1. Pt2Au (I4/mmm), (110) surface, 7.9 Å film: r2SCAN+SOC WF 5.5 eV